DFT results

Calculations on LiTlGeF6 in P312 with PBEsol yield a bulk elastic modulus of 30 GPa.

Calculations on the Nb-Pt-Cu-Ni compound Nb6Pt3Cu2Ni in C2/m with PBEsol yield a bulk elastic modulus of 222 GPa.

With r2SCAN, we obtain for CdAlAsTe in R3m a bulk elastic modulus of 55 GPa.

With PET-OMAD-S (machine-learned potential), we obtain for ordered In0.5Al1.5Ru in P4/mmm (remark: doubtful: it relaxed to a cell whose proportions differ from the given one's by over 8%) a bulk elastic modulus of 101 GPa.

With MACE-MPA-0 (machine-learned potential), we obtain for Ba4SbCl5 in Immm a bulk elastic modulus of 24 GPa.

With PBEsol, we obtain for Zn4SnSiO8 in F-43m a bulk elastic modulus of 176 GPa.

Calculations on Ti3CN2 in P-3m1 with PBEsol yield a bulk elastic modulus of 289 GPa.

With PET-OMAD-S (machine-learned potential), we obtain for SnSbAs2 in Cm a bulk elastic modulus of 52 GPa.

With rVV10, we obtain for ordered BiClI1.5Br0.5 in P1 a bulk elastic modulus of 11 GPa.

Calculations on ordered In0.4Ga0.6P in R3m with PET-OMAD-S (machine-learned potential) yield a bulk elastic modulus of 71 GPa.

With PET-OMat-S (machine-learned potential), we obtain for LaPd3Au2 in P6/mmm a bulk elastic modulus of 119 GPa.

Calculations on VPtS3Se in P3m1 with r2SCAN+D3(BJ) yield a bulk elastic modulus of 42 GPa.

With PBEsol, we obtain for the Pt-Al-Sn compound Pt9Al2Sn in P-3m1 a bulk elastic modulus of 247 GPa.

Calculations on K2O in P42/mnm with N12 yield a bulk elastic modulus of 23 GPa.

Calculations on Zr4Si4Se3S in I4mm with LDA yield a bulk elastic modulus of 123 GPa.

With SevenNet-l3i5 (machine-learned potential), we obtain for ruthenium rhodium phosphide (RuRhP) in F-43m a bulk elastic modulus of 254 GPa.

Calculations on TaTi3C2N2 in P3m1 with PET-OMAD-S (machine-learned potential) yield a bulk elastic modulus of 260 GPa.

Calculations on the Ti-Al compound Ti3Al2 in R-3m with PBEsol yield a bulk elastic modulus of 117 GPa.

With PBEsol, we obtain for cadmium yttrium lead oxide (CdY2PbO6) in R3 a bulk elastic modulus of 132 GPa.

Calculations on ZnSnAsSb in R3m with PET-OMat-S (machine-learned potential) yield a bulk elastic modulus of 40 GPa.

Calculations on potassium indium bismuth iodide (K2InBiI6) in R-3 with PET-MAD-S 1.6+D3(BJ) (machine-learned potential) yield a bulk elastic modulus of 14 GPa.

With AM05, we obtain for hafnium manganese oxide (Hf3MnO) in Pm-3m a bulk elastic modulus of 156 GPa.

Calculations on zirconium tin oxide (ZrSnO4) in I4_1md with r2SCAN yield a bulk elastic modulus of 209 GPa.

Calculations on Ba2MnCo3Sb4 in C222 with PBEsol yield a bulk elastic modulus of 62 GPa.

Calculations on Ta2P3 in P-6m2 with MACE-MPA-0 (machine-learned potential) yield a bulk elastic modulus of 143 GPa.

With PBEsol, we obtain for V4Cu2CN in P-3m1 a bulk elastic modulus of 198 GPa.

Calculations on Au2GeSSe2 in Cmc2_1 with PET-OMat-S (machine-learned potential) (remark: doubtful: it relaxed to a cell whose proportions differ from the given one's by over 8%) yield a bulk elastic modulus of 6 GPa.

With PBEsol, we obtain for Hg2Cd4TeSSe4 in Cm a bulk elastic modulus of 50 GPa.

Calculations on Lu3AgO6 in P-1 with SevenNet-l3i5 (machine-learned potential) yield a bulk elastic modulus of 146 GPa.

Calculations on Mo2W3N5 in P-6m2 with PBEsol yield a bulk elastic modulus of 386 GPa.

With PBEsol, we obtain for indium gallium nitride (In2GaN3) in P-3m1 a bulk elastic modulus of 192 GPa.

With PBEsol, we obtain for the La-Rh-Al-Sn compound La3RhAl3Sn2 in P-62m a bulk elastic modulus of 75 GPa.